Computed values

Calculations on MgTi$_3$N$_4$ in I4/mmm with r2SCAN+rVV10 yield a density ρ of 4.92 g/cm^3, a decomposition energy ΔE$_d$ (compound minus competing phases) of 1 meV per atom, an E$_{coh}$ of 6.31 eV/atom and a density of states at the Fermi energy of 0.30 per eV per atom.

Calculations on Na$_2$BeSiO$_4$ in P2$_1$/c with DFT (r2SCAN) yield a density ρ of 2.85 g/cm^3, a decomposition energy ΔE$_d$ (compound minus competing phases) of -19 meV per atom and an E$_{coh}$ of 5.43 eV/atom.

Calculations on Na$_2$ZrO$_3$ (sodium zirconate) in C2/m (no spin) with DFT (r2SCAN) yield a density ρ of 4.13 g/cm^3 and an E$_{coh}$ of 5.54 eV/atom. In the lab, Na2ZrO3 (C2/c) shows a density of 4 g/cm³.

Calculations on Ti3Co20B6 in Fm-3m with DFT-PBEsol yield a density ρ of 8.30 g/cm^3, a decomposition energy ΔE$_d$ (compound minus competing phases) of -10 meV per atom and a density of states at the Fermi energy of 0.88 per eV per atom.

Calculations on Ni$_3$RhSi$_8$ in Pm$\bar{3}$m with DFT (r2SCAN) yield a density ρ of 5.18 g/cm^3, a decomposition energy ΔE$_d$ (compound minus competing phases) of -2 meV per atom, an E$_{coh}$ of 5.13 eV/atom and a density of states at the Fermi energy of 0.15 per eV per atom.

With DFT (r2SCAN), we obtain for Ba$_2$GeS$_4$ in P2$_1$/m a density ρ of 4.02 g/cm^3, a decomposition energy ΔE$_d$ (compound minus competing phases) of -33 meV per atom and an E$_{coh}$ of 4.54 eV/atom. In the lab, Ba2GeS4 (orthorhombic, Pnma) shows a density of 4.15 g/cm³.

Calculations on Sr$_2$Hf$_3$O$_8$ in C2/m with r2SCAN+rVV10 yield a density ρ of 7.14 g/cm^3, a decomposition energy ΔE$_d$ (compound minus competing phases) of 89 meV per atom and an E$_{coh}$ of 7.26 eV/atom.

Calculations on SrGdBi in P4/nmm with r2SCAN+rVV10 yield a density ρ of 7.30 g/cm^3, a decomposition energy ΔE$_d$ (compound minus competing phases) of 10 meV per atom, an E$_{coh}$ of 3.83 eV/atom and a density of states at the Fermi energy of 0.52 per eV per atom.

With r2SCAN+rVV10, we obtain for AsS$_2$ in C2/m a density ρ of 3.58 g/cm^3, a decomposition energy ΔE$_d$ (compound minus competing phases) of 59 meV per atom and an E$_{coh}$ of 3.16 eV/atom.

With DFT (r2SCAN), we obtain for Ni7InS16 in R-3 a density ρ of 4.48 g/cm^3, a decomposition energy ΔE$_d$ (compound minus competing phases) of 50 meV per atom, an E$_{coh}$ of 3.83 eV/atom and a density of states at the Fermi energy of 0.26 per eV per atom.

Calculations on Na$_2$NiH$_4$ in I4/mmm with DFT-PBEsol yield a density ρ of 2.68 g/cm^3, a decomposition energy ΔE$_d$ (compound minus competing phases) of -1 meV per atom and a density of states at the Fermi energy of 0.14 per eV per atom.

With DFT-PBEsol, we obtain for LuPt$_2$Si in Pnma a density ρ of 14.89 g/cm^3, a decomposition energy ΔE$_d$ (compound minus competing phases) of -16 meV per atom and a density of states at the Fermi energy of 0.35 per eV per atom.

Calculations on Hf$_{16}$Ta$_8$C$_{23}$F in Cm (no spin) with DFT (r2SCAN) yield a density ρ of 13.21 g/cm^3, an E$_{coh}$ of 8.14 eV/atom and a density of states at the Fermi energy of 0.222 per eV per atom.

Calculations on CsSbO$_2$ in C2/c with DFT (r2SCAN) yield a density ρ of 4.94 g/cm^3, a decomposition energy ΔE$_d$ (compound minus competing phases) of -37 meV per atom and an E$_{coh}$ of 3.84 eV/atom.

With DFT (r2SCAN), we obtain for L12 Ni$_3$Cu a density ρ of 9.30 g/cm^3, a decomposition energy ΔE$_d$ (compound minus competing phases) of 54 meV per atom, an E$_{coh}$ of 4.41 eV/atom and a density of states at the Fermi energy of 0.83 per eV per atom.

Calculations on Hf5Se in P-1 (no spin) with DFT (r2SCAN) yield a density ρ of 12.68 g/cm^3, an E$_{coh}$ of 5.94 eV/atom and a density of states at the Fermi energy of 0.858 per eV per atom.

Calculations on Ag$_2$BeGeSe$_4$ in I$\bar{4}$ with r2SCAN+rVV10 yield a density ρ of 5.62 g/cm^3, a decomposition energy ΔE$_d$ (compound minus competing phases) of 12 meV per atom and an E$_{coh}$ of 3.53 eV/atom.

With DFT (r2SCAN), we obtain for Sr$_3$Ni$_4$Ge$_4$ in Immm a density ρ of 6.02 g/cm^3, a decomposition energy ΔE$_d$ (compound minus competing phases) of 56 meV per atom, an E$_{coh}$ of 4.06 eV/atom and a density of states at the Fermi energy of 0.55 per eV per atom.

Calculations on orthorhombic ruthenium ditelluride with DFT (r2SCAN) yield a density ρ of 8.53 g/cm^3, a decomposition energy ΔE$_d$ (compound minus competing phases) of -398 meV per atom and an E$_{coh}$ of 4.01 eV/atom. Measurements on RuTe2 (pyrite, Pa-3) find a density of 9.066 g/cm³.

With DFT (r2SCAN), we obtain for SrIr$_2$Ga$_3$ in Cmcm a density ρ of 10.04 g/cm^3, a decomposition energy ΔE$_d$ (compound minus competing phases) of -11 meV per atom, an E$_{coh}$ of 4.74 eV/atom and a density of states at the Fermi energy of 0.35 per eV per atom.

With DFT (r2SCAN), we obtain for Sc$_3$GeSe$_2$ in Immm a density ρ of 4.90 g/cm^3, a decomposition energy ΔE$_d$ (compound minus competing phases) of -19 meV per atom, an E$_{coh}$ of 5.11 eV/atom and a density of states at the Fermi energy of 0.31 per eV per atom.

Calculations on ZnGa$_9$As$_9$S in R3m with r2SCAN+rVV10 yield a density ρ of 5.23 g/cm^3, a decomposition energy ΔE$_d$ (compound minus competing phases) of 13 meV per atom and an E$_{coh}$ of 3.46 eV/atom.

Calculations on famatinite Cu$_3$SbS$_4$ with r2SCAN+rVV10 yield a density ρ of 4.78 g/cm^3, a decomposition energy ΔE$_d$ (compound minus competing phases) of 18 meV per atom, an E$_{coh}$ of 3.75 eV/atom and a density of states at the Fermi energy of 0.13 per eV per atom. When it is measured, the density is 4.57 g/cm³ (famatinite).

Calculations on CeNi$_2$Si$_2$ in I4/mmm with DFT (r2SCAN) yield a density ρ of 6.78 g/cm^3, a decomposition energy ΔE$_d$ (compound minus competing phases) of 15 meV per atom, an E$_{coh}$ of 5.33 eV/atom and a density of states at the Fermi energy of 0.74 per eV per atom.

With DFT (r2SCAN), we obtain for hollandite-type RbV$_4$O$_8$ a density ρ of 4.72 g/cm^3, a decomposition energy ΔE$_d$ (compound minus competing phases) of 20 meV per atom, an E$_{coh}$ of 5.85 eV/atom and a density of states at the Fermi energy of 0.46 per eV per atom.

With DFT (r2SCAN), we obtain for HfTaGaC in P6$_3$mc a density ρ of 12.18 g/cm^3, a decomposition energy ΔE$_d$ (compound minus competing phases) of 14 meV per atom, an E$_{coh}$ of 6.93 eV/atom and a density of states at the Fermi energy of 0.25 per eV per atom.

With DFT (r2SCAN), we obtain for BaPt in Fm-3m a density ρ of 8.46 g/cm^3 and an E$_{coh}$ of 4.61 eV/atom.

Calculations on alpha-zirconium nitride bromide with r2SCAN+rVV10 yield a density ρ of 4.76 g/cm^3, a decomposition energy ΔE$_d$ (compound minus competing phases) of 42 meV per atom and an E$_{coh}$ of 5.97 eV/atom.

Calculations on Zr$_4$C$_3$O in Cmmm with DFT (r2SCAN) yield a density ρ of 6.75 g/cm^3, a decomposition energy ΔE$_d$ (compound minus competing phases) of 6 meV per atom, an E$_{coh}$ of 7.58 eV/atom and a density of states at the Fermi energy of 0.22 per eV per atom.

Calculations on K$_2$ZnTiO$_4$ in Pca2$_1$ with DFT (r2SCAN) yield a density ρ of 3.35 g/cm^3, a decomposition energy ΔE$_d$ (compound minus competing phases) of 10 meV per atom and an E$_{coh}$ of 4.79 eV/atom.

Calculations on ordered CaSe$_{0.5}$S$_{0.5}$ in R$\bar{3}$m with r2SCAN+rVV10 yield a density ρ of 3.27 g/cm^3, a decomposition energy ΔE$_d$ (compound minus competing phases) of 7 meV per atom and an E$_{coh}$ of 4.96 eV/atom.

Calculations on TeSe$_2$ in R$\bar{3}$m with r2SCAN+rVV10 yield a density ρ of 5.63 g/cm^3, a decomposition energy ΔE$_d$ (compound minus competing phases) of 17 meV per atom and an E$_{coh}$ of 2.62 eV/atom.